DFT results

GGA-PBEsol predicts that neutral antisite Hg on the Ca sublattice in CaHg₂ [P6/mmm, hexagonal] (36-atom host supercell) has a DOS within ~0.4 eV of EF of 0.472 states/eV per atom. r²SCAN predicts that a neutral native Ti interstitial in Ti₄C₂AsP [P6̄m2, hexagonal] (32-atom host supercell) has a DOS within ~0.4 eV of EF of 0.407 states/eV per atom. r2SCAN+D3(BJ)-ATM gives Ti₆RuSi₁₁ [P1, triclinic] (intermediate pair configuration) a DOS within ~0.4 eV of EF of 0.444 states/eV per atom and a defect pairing energy (negative when pairing is favourable) of -0.577 eV. GGA-PBEsol gives NbMoTi₂O₈ [C222, orthorhombic] a DOS within ~0.4 eV of EF of 0.445 states/eV per atom, a spin polarization ratio near the Fermi energy of 49.28 % and a maximum site-projected spin moment of 1.545 Bohr magnetons.